transition-state theory on HSE06-D3(BJ)//r2SCAN+rVV10 predicts that the reaction N-H* + Hf(NMe2)4 → N-Hf(NMe2)3* + HNMe2 (Hf(NMe2)4 = tetrakis(dimethylamido)hafnium) at a full inhibitor layer of acetic acid (bound by AcOH + NH2* → C2H3O2* + NH3; 4.3 per nm²), less one molecule per cell, on a-Si3N4 with 4.3 NH2/nm² and 4.3 NH/nm² (1.16 nm² cell, gas at 10 Pa) (remark: not checked against measurements; its edge-sharing tetrahedra may be unusually reactive; one patch of a glass that a learned potential made; the slab has a lower form; with estimated vibrations) has a base-10 logarithm of the per-site net rate in s⁻¹ at 150 °C, assuming no competing reactions of -7.7, a base-10 logarithm of the per-site net rate in s⁻¹ at 250 °C, assuming no competing reactions of -7.2 and a base-10 logarithm of the per-site net rate in s⁻¹ at 350 °C, assuming no competing reactions of -6.8.
transition-state theory on optB88-vdW//r2SCAN+rVV10 gives the reaction Mo(NtBu)2(NMe2)2 → Mo(NtBu)2(NMe2)* + NMe2* (Mo(NtBu)2(NMe2)2 = bis(tert-butylimido)bis(dimethylamido)molybdenum) at a full inhibitor layer of butanethiol (bound by BuSH → C4H9S* + ½ H2; 5.6 per nm²) on pristine (100) surface of TiN (1.78 nm² cell, gas at 10 Pa) (remark: not checked against measurements; a surface atom is drawn up, over an unknown barrier; from a constrained structure, not a true saddle; its electronic state is in doubt; the final products' energy is unknown; the reference layer relaxed to a lower form; with estimated vibrations) a base-10 logarithm of the per-site net rate in s⁻¹ at 150 °C, assuming no competing reactions of -70.5, a base-10 logarithm of the per-site net rate in s⁻¹ at 250 °C, assuming no competing reactions of -58.4 and a base-10 logarithm of the per-site net rate in s⁻¹ at 350 °C, assuming no competing reactions of -50.2.